First-principles data

a single Cu adatom at a close-packed step, with W in every second site of its edge, of Cu(100) was studied in GGA-PBEsol (remark: the same calculation in r2SCAN+rVV10 missed its lab check on metal adatoms; the added element's arrangement is assumed), where its adsorption energy at the step's foot, from the free atom (negative if bound) equals -3.949 eV. Within RPBE, a single Mo adatom at a close-packed step of Ir(100) (remark: the same calculation in r2SCAN+rVV10 missed its lab check on metal adatoms) is found to have an adsorption energy at the step's foot, from the free atom (negative if bound) of -5.982 eV.